First-principles data

[r²SCAN] amorphous InGaZnO4 of low density (5.24 g/cm³), Zn atom (bonded to 4 O; 3.64 Å from the defect) at interstitial H (charge +1; as a hydroxyl; nearest metals In at 2.6 Å, In at 2.7 Å, In at 2.7 Å, Zn at 2.7 Å and Zn at 3.6 Å) (remark: such values missed their lab check; a learned potential made the glass; the sign means little, as η is near 1): zinc-67 quadrupolar coupling C_Q = 24.1 MHz, asymmetry ηQ of the quadrupole coupling tensor = 0.96